First-principles data

SevenNet-l3i5 (machine-learned potential) run on tetragonal ScAlSb2 (space group P4/mmm) finished: bulk modulus B = 53 GPa
GGA-PBE run on monoclinic SnWO5 (space group Pm) finished: effective mass of electrons = 0.57 mₑ